crystal	case	functional	largest C-N bond length inside the adsorbate [Å]
Al(CH3CH(CH2)CH3)(iPr-amd) adsorbed on Al-terminated NiAl(100)	iPr-amd: N,N'-diisopropylacetamidinate	rev-vdW-DF2	1.57